Calculated properties

With DFT-r2SCAN, we obtain for AgAl₂NbCo₈ (space group P3m1) an electronic density of states near the Fermi level (within about 0.4 eV) of 0.860 states/eV per atom, a spin polarization near E_F of -49.62 % and a maximum spin magnetic moment on a single atom of 1.832 Bohr magnetons.